DFT results

formula & space group & case & method & mean atomic volume [A^3/atom] \\
\hline
PbZnSSe & P3m1 & - & GGA-PBEsol & 27 \\
Ga$_{2}$AlP$_{2}$As & P3m1 & at 4 GPa & PET-OMat-S (machine-learned potential) & 21 \\